First-principles data

MS1 predicts that Mn4 Nb1 Zr1 in #164 (remark: doubtful) has a total magnetic moment per atom of 1.22 μB per atom.
DFT (PBEsol) gives the (001) surface plane of Si4 Y3 Zn2 in #12 (15.7 Å film) a surface energy of 1.29 J/m².
HSE06 hybrid DFT predicts that ordered CdS0.75Se0.25 in #8 has a lattice parameter along the a axis of 7.291 Å, a cell parameter along the b axis of 4.208 Å, a cell length c of 13.97 Å, a density of 4.915 g cm⁻³, a ⟨dNN⟩ of 2.562 Å and an average distance from Se to its 4 nearest neighbors of 2.633 Å.
DFT (PBEsol) gives Cl6 In1 Ti1 Tl2 in #148 an average volume per atom of 28.3 Å3/atom.
HSE06 hybrid DFT predicts that the (11-20) surface of SrCaAg2As2 in P-3m1 (11.1 Å film) (remark: doubtful: it includes the strain energy of another functional's geometry) has a surface energy of 0.77 J/m².
HSEsol predicts that neutral manganese on the yttrium site in Cr1 Mn1 O6 Y2 in #14 (40-atom cell) (remark: not the ground state; doubtful: the result may owe much to the strain of another method's geometry) has a calculated largest eigenvalue gap in the neighborhood of the Fermi level of 0.479 eV and a calculated energy gap between occupied and unoccupied states of 0.437 eV.
r2SCAN meta-GGA gives the (010) surface of Zr2Mo3Si4 in P21/c (10.1 Å film) a surface energy of 2.36 J/m².
DFT (PBEsol) predicts that CsKCdPbO4 in P2/m has a calculated band gap of 0.65 eV.
DFT-LDA gives Zn substituting for In in chalcopyrite AgInSe2 in I-42d (1 in 8) a calculated energy gap between occupied and unoccupied states of 0.000 eV.
rSCAN gives a neutral missing platinum atom in Fe4 Hf1 Pt1 in #216 (24-atom cell) a DOS within ~0.4 eV of EF of 0.702 states/eV per atom, a spin polarisation in the vicinity of the Fermi level of -52.62 % and a largest single-site spin moment (m_max) of 2.627 Bohr magnetons.
HSE06 hybrid DFT predicts that the (010) surface plane of ordered TaNiGe0.5Si0.5 in #26 (14.1 Å film) has a vacuum work function of 4.31 eV.
PBEsol+DMFT gives Ag substituting for Ti (6-fold site) in Ti2Ni in Fd-3m (1 in 16) a largest screened d-shell local moment in the paramagnetic phase of 0.280 Bohr magnetons and a largest instantaneous d-shell magnetic moment of 1.679 Bohr magnetons.
HISS predicts that Si substituting for As (site 2 of 2) in a sheet of As2O3 (1 in 8) (remark: doubtful) has an ionization potential (IP) of 6.02 eV.
r2SCAN+D3(BJ)-ATM gives F6 Na1 Re1 in #225 a calculated band gap of 0.00 eV.
PET-MAD-S 1.6 (machine-learned potential) gives Ga6AlInAs6Sb2 in Pm a B0 of 59 GPa.
HISS gives Ru5AuGa6 in Immm a DOS within ~0.4 eV of EF of 0.223 states/eV per atom.